Computed values

We ran HSEsol on CrMoP$_{2}$ in P$\bar{3}$m1 (remark: doubtful: it includes the strain energy of another functional's geometry) and found that its energy relative to the P-6m2 order with 12% unlike pairs is -2.888 meV/atom.